Computed values

Crystal & System & Theory & Remark & Result \\
\hline
a-Ga-Zn-O (cation ratio Ga:Zn = 1:2) & Zn atom (bonded to 4 O; 2.39 Å from the defect) at interstitial H (charge -1; as a hydroxyl; nearest metals Zn at 2.3 Å, Zn at 2.4 Å, Zn at 2.4 Å, Zn at 2.7 Å and Ga at 2.9 Å) & r²SCAN & such values missed their lab check; a learned potential made the glass; it may ionize in a larger cell; metals trap two of the electrons, and in HSE06 such forms are almost never as stable as charge +1; includes a lasting rearrangement of the glass & quadrupole coupling C_Q of ⁶⁷Zn -24.6 MHz; field-gradient asymmetry η 0.22 \\
a-InGaZnO₄ model prepared by cooling at 3 K/ps & Zn atom (bonded to 5 O; 3.53 Å from the defect) at an O vacancy (charge +2; the missing O was bonded to 2 In and 1 Ga; nearest metals In at 2.0 Å, Ga at 2.1 Å, Ga at 2.5 Å, In at 2.7 Å and Ga at 3.3 Å) & r²SCAN & such values missed their lab check; a learned potential made the glass & quadrupole coupling C_Q of ⁶⁷Zn 13.2 MHz; field-gradient asymmetry η 0.84 \\
a-In-Zn-O (cation ratio In:Zn = 1:5) & Zn atom (bonded to 4 O at 1.84 to 2.07 Å), defect-free, melt-quenched sample 3 & HSE06 on r²SCAN geometries & such values missed their lab check; a learned potential made the glass & quadrupole coupling C_Q of ⁶⁷Zn 33.3 MHz \\
a-In-Zn-O (cation ratio In:Zn = 2:1) & Zn atom (bonded to 5 O; to 4 O without the defect; 2.52 Å from the defect) at interstitial H (charge +1; as a hydroxyl; nearest metals Zn at 2.4 Å, In at 2.5 Å, Zn at 2.5 Å, In at 2.9 Å and Zn at 3.1 Å) & LAK on r²SCAN geometries & such values missed their lab check; a learned potential made the glass & quadrupole coupling C_Q of ⁶⁷Zn -26.5 MHz \\
amorphous Ga-Zn oxide (Ga:Zn = 1:1) & Zn atom (bonded to 4 O at 1.88 to 2.21 Å), defect-free, quenched sample 3 & HSE06 on r²SCAN geometries & such values missed their lab check; a learned potential made the glass & quadrupole coupling C_Q of ⁶⁷Zn -39.6 MHz \\
a-Ga-Zn-O (cation ratio Ga:Zn = 1:5) & Zn atom (bonded to 4 O; 2.50 Å from the defect) at an O vacancy holding two H (charge +2; as one H on metal and a hydroxyl; the missing O was bonded to 4 Zn; nearest metals Zn at 1.9 Å, Zn at 1.9 Å, Zn at 2.3 Å, Zn at 2.9 Å and Zn at 3.1 Å) & r²SCAN & such values missed their lab check; a learned potential made the glass; the sign means little, as η is near 1 & quadrupole coupling C_Q of ⁶⁷Zn 22.3 MHz; field-gradient asymmetry η 0.99 \\
a-Ga-Zn-O (cation ratio Ga:Zn = 2:1) & Zn atom (bonded to 5 O; to 4 O without the defect; 3.35 Å from the defect) at an O vacancy (charge +2; the missing O was bonded to 3 Ga; nearest metals Ga at 1.7 Å, Ga at 1.9 Å, Ga at 2.5 Å, Ga at 3.3 Å and Zn at 3.3 Å) & LAK on r²SCAN geometries & such values missed their lab check; a learned potential made the glass; includes a lasting rearrangement of the glass & quadrupole coupling C_Q of ⁶⁷Zn -14.9 MHz \\
amorphous In-Zn oxide (In:Zn = 1:2) & Zn atom (bonded to 4 O at 1.96 to 2.05 Å), defect-free, quenched sample 4 & r²SCAN & such values missed their lab check; a learned potential made the glass & quadrupole coupling C_Q of ⁶⁷Zn 17.0 MHz; field-gradient asymmetry η 0.47 \\
amorphous mixed oxide of indium, gallium and zinc in the atomic proportions 2:1:3 & Zn atom (bonded to 4 O; 3.73 Å from the defect) at interstitial H (charge -1; as a hydroxyl; nearest metals Zn at 2.2 Å, In at 2.4 Å, In at 2.6 Å, Zn at 2.7 Å and Zn at 2.8 Å) & r²SCAN & such values missed their lab check; a learned potential made the glass; it may ionize in a larger cell; metals trap two of the electrons, and in HSE06 such forms are almost never as stable as charge +1 & quadrupole coupling C_Q of ⁶⁷Zn -24.7 MHz; field-gradient asymmetry η 0.88 \\
a-In-Zn-O (cation ratio In:Zn = 1:1) & Zn atom (bonded to 5 O; 3.00 Å from the defect) at interstitial H (charge -1; as H on metal; nearest metals In at 1.8 Å, In at 1.9 Å, Zn at 2.9 Å, Zn at 3.0 Å and Zn at 3.2 Å) & HSE06 on r²SCAN geometries & such values missed their lab check; a learned potential made the glass; usually not the lowest form at this charge & quadrupole coupling C_Q of ⁶⁷Zn 25.5 MHz \\
a-In-Zn-O (cation ratio In:Zn = 1:3) & Zn atom (neighbours O at 2.03, 2.04, 2.18 and 2.44 Å; H at 1.63 Å; nearest metal Zn at 3.00 Å; 1.63 Å from the defect) at two interstitial H from a split H2 (charge 0; as one H on metal and a hydroxyl; the metals nearest to either H are Zn at 1.6 Å, Zn at 2.3 Å, Zn at 2.4 Å, Zn at 2.4 Å and Zn at 2.6 Å) & HSE06 on r²SCAN geometries & such values missed their lab check; a learned potential made the glass & quadrupole coupling C_Q of ⁶⁷Zn -27.7 MHz; field-gradient asymmetry η 0.82 \\
amorphous mixed oxide of indium, gallium and zinc in the atomic proportions 1:3:6 & Zn atom (bonded to 5 O at 1.96 to 2.28 Å), defect-free, melt-quenched sample 6 & HSE06 on r²SCAN geometries & such values missed their lab check; a learned potential made the glass; the sign means little, as η is near 1 & quadrupole coupling C_Q of ⁶⁷Zn 16.0 MHz \\